CdZn<sub>2</sub>Te<sub>3</sub> (No. 36) by r2SCAN+rVV10 → formation energy from the elements -0.5 eV atom⁻¹
RbTlS (No. 160) by DFT-LDA (remark: doubtful: it includes the strain energy of another functional's geometry) → formation energy from the elements -0.7 eV atom⁻¹
ScHfIrCu (F-43m) by mBEEF → formation energy from the elements -0.7 eV atom⁻¹
AuRhCuZn (No. 216) by RPA@r2SCAN → formation energy from the elements -0.2 eV atom⁻¹
Ti<sub>3</sub>Si (No. 63) by GGA-PBEsol → formation energy from the elements -0.5 eV atom⁻¹
ZrSi<sub>2</sub>C<sub>3</sub> (No. 25) by LAK (remark: doubtful: it includes the strain energy of another functional's geometry) → formation energy from the elements -0.1 eV atom⁻¹
Sr<sub>2</sub>MgCrO<sub>6</sub> (No. 87) by r2SCAN meta-GGA → formation energy from the elements -2.6 eV atom⁻¹
Ga3BN2P2 (P-4m2) by HSE06 hybrid DFT → formation energy from the elements -0.3 eV atom⁻¹